Calculations on orthorhombic PdBa (Pnma) with r2SCAN yield a wavelength (dip in reflectance) of 420 nm and a reflectance (dip in reflectance) of 39 %.
Calculations on Pt2ZrIn (P63/mmc) with r2SCAN yield a wavelength (dip in reflectance) of 660 nm and a reflectance (dip in reflectance) of 34 %.
Calculations on Lu3TlN (Pm-3m) with r2SCAN yield a states at Fermi level with spin-orbit coupling of 0.37 per eV per atom.
With r2SCAN, we obtain for Zr6Rh16Si7 (Fm-3m) an electrons per atom (filled shells, Zr 4d) of 2.9, a band centre from the Fermi level (filled shells, Zr 4d) of -2.62 eV, an electrons per atom (filled shells, Rh 4d) of 8.3, a band centre from the Fermi level (filled shells, Rh 4d) of -3.01 eV, an electrons per atom (filled shells, Si 3p) of 2.8 and a band centre from the Fermi level (filled shells, Si 3p) of -4.37 eV.
With r2SCAN+rVV10, we obtain for SrLaAuSe3 (Cmcm) a mean Bader charge (Sr) of 1.54 e, a mean Bader charge (La) of 1.82 e, a mean Bader charge (Au) of -0.26 e and a mean Bader charge (Se) of -1.03 e.
Calculations on monoclinic BiNF3 (C2/c) with r2SCAN yield an electrons per atom (filled shells, F 2p) of 5.6 and a band centre from the valence band top (filled shells, F 2p) of -2.12 eV.
Calculations on monoclinic Ag2PdBa2 (C2/m) with r2SCAN yield an interband ε2 (3 eV) of 7.4 and an interband ε2 (5 eV) of 3.1.
With HSE06, we obtain for orthorhombic CdNaPO4 (Pnma) a computed band gap of 4.90 eV.
With r2SCAN+rVV10, we obtain for tetragonal Ba3GeO (I4/mcm) an electrons per atom (filled shells, O 2p) of 5.3 and a band centre from the valence band top (filled shells, O 2p) of -3.79 eV.
Calculations on CaAl (Cmcm) with r2SCAN yield a field gradient Vzz (Ca) of 0.84 ×10²¹ V/m², a field gradient's asymmetry (Ca) of 0.76, a quadrupole coupling size (Ca) of 0.832 MHz, a highest NQR line (Ca) of 0.167 MHz, a field gradient Vzz (Al) of 2.62 ×10²¹ V/m² and a field gradient's asymmetry (Al) of 0.05.
Calculations on hexagonal ZnNi3Si2 (P6/mmm) with r2SCAN yield a unscreened plasma energy of free electrons of 5.37 eV, a least unscreened plasma energy over polarisations of 3.30 eV, a lowest plasmon of 3.44 eV, a width of clear window above plasmon of 0.00 eV, a plasmonic quality −ε1/ε2 at 633 nm of 0.46 and a sunlight absorbed by an opaque piece of 39 %.
With r2SCAN, we obtain for GdSbS (P4/nmm) a sizes of spin moments (with spin-orbit coupling, Gd) of 6.96 μB.
With r2SCAN, we obtain for Ti2V3Co (R-3m) a states at the Fermi level of 0.49 per eV per atom.
Calculations on Cs2Am(AsO4)2 (I41/amd) with r2SCAN yield an electron density of states mass of 13 m_e, an effective density of conduction states at 300 K of 1.2e+21 per cm³, a distance to the next conduction band of its spin of 0.00 eV, a distance to the conduction bottom of the other spin of 2.11 eV, a hole mass of 8.2 m_e and a hole density of states mass of 7.0 m_e.
With r2SCAN+U+rVV10, we obtain for cubic MoKCs2Br6 (Fm-3m) a volume of 36.2 Å³ per atom.
Calculations on monoclinic PrNaP2S6 (P21/c) with r2SCAN yield a bulk modulus of 30 GPa.
Calculations on orthorhombic MnMgF4 (Cmmm) with r2SCAN+U yield a quadrupole coupling size (Mn) of 8.18 MHz and a highest NQR line (Mn) of 2.38 MHz.
With r2SCAN+rVV10, we obtain for rhombohedral In3Te4 (R-3m) an absorption of a small sphere in water (400 to 700 nm) of 11 μm²/μm³ and an absorption of a small sphere in water (700 to 1350 nm) of 5.7 μm²/μm³.
Calculations on monoclinic C11H14N2O (C2/c) with r2SCAN+rVV10 yield an electrons per atom (filled shells, C 2p) of 2.8, a band centre from the valence band top (filled shells, C 2p) of -4.56 eV, an electrons per atom (filled shells, H 1s) of 0.7, a band centre from the valence band top (filled shells, H 1s) of -4.76 eV, an electrons per atom (filled shells, O 2p) of 4.6 and a band centre from the valence band top (filled shells, O 2p) of -3.47 eV.
With r2SCAN, we obtain for LaNi4As2 (R-3m) a shear modulus of 33.2 GPa, a Young's modulus of 92.3 GPa, a Poisson ratio of 0.39, a density of 8.16 g/cm³, a hydrostatic bulk modulus of 139 GPa and a universal anisotropy index of 41.
With HSE06, we obtain for triclinic NbAsF10 (P-1) a computed band gap of 7.02 eV.
With r2SCAN+rVV10, we obtain for tetragonal Sr3AsBrCl2 (P4/mmm) a bulk modulus of 36 GPa.
Calculations on tetragonal IrRhFeW (I-4m2) with r2SCAN yield a states at the Fermi level of 0.52 per eV per atom.
With HSE06, we obtain for cubic CrKCs2Cl6 (Fm-3m) a computed least direct gap of 4.31 eV.